First-principles data

Calculations on YMo₃B₇ (Pnma) with r2SCAN meta-GGA yield a n(Y 4d) per atom summed over filled states of 2.0, a centre of gravity of the occupied Y 4d states with respect to the Fermi energy of -3.61 eV, a n(Mo 4d) per atom summed over filled states of 5.1, a centre of gravity of the occupied Mo 4d states with respect to the Fermi energy of -3.81 eV, a n(B 2p) per atom summed over filled states of 2.4 and a centre of gravity of the occupied B 2p states with respect to the Fermi energy of -5.47 eV.